Computed values

According to DFT-PBE, ordered Mg0.5Cd0.5Te (space group #8) has a minimum distance from Cd to any other atom of 2.859 Å.